HSE06-D3(BJ)//r²SCAN+rVV10 predicts that the reaction O-AlMe2* + H2O2 → O-AlMe(OMe)* + H2O (oxidant's insertion; following O-H* + AlMe3 → O-AlMe2* + CH4; the grafted Al is bonded to one O and one OH of the surface) on hydroxyl-terminated α-Al₂O₃(0001), 15.3 bridging OH per nm² (1.37 nm² cell) (remark: not checked against measurements) has an activation barrier (from the adsorbed state) of 0.68 eV, a transition-state energy (relative to the separated reactants) of 0.00 eV, a reverse barrier (from the adsorbed products) of 4.71 eV and an overall barrier (largest rise from any state to a later one, desorption included) of 0.70 eV. PBE0-D3(BJ)//ωB97X-D3(BJ) gives the reaction VOBr₃(g) + e⁻ → VBr₃⁺(g) + O(g) + 2e⁻ (remark: not checked against measurements) a thermochemical threshold energy at 0 K of 14.19 eV. r²SCAN+rVV10 predicts that the reaction Si-O + H2O → Si-OH + H-O of one molecule with one Si-O bond in amorphous silicon oxycarbide with 9% C and no H (modelled as Si42C10O64) (at one 1.63 Å bond picked as typical, with the attacked Si bonded to 3 O and 1 C, and the leaving O to 2 Si at an angle of 139° to the bond) (remark: barely checked against measurements; the glass is a bond-switching model; other bonds change too; probably about 0.2 eV too low, to judge by coupled cluster on molecules; the highest of 3 saddles; includes the molecule's move from another atom, where it may react more easily) has an activation barrier (from the molecule's lowest state beside the bond) of 1.49 eV. r²SCAN + T-matrix and Boltzmann transport predicts that substitutional Ru in c-silicon (neutral, 1e20 defects/cm³) (remark: this method missed its lab check) has a lattice thermal conductivity at 300 K (free paths limited by boundaries to 20 nm) of 13.6 W/(m K), a lattice thermal conductivity at 300 K (free paths limited by boundaries to 100 nm) of 26.3 W/(m K) and a lattice thermal conductivity at 300 K (free paths limited by boundaries to 1000 nm) of 41.6 W/(m K).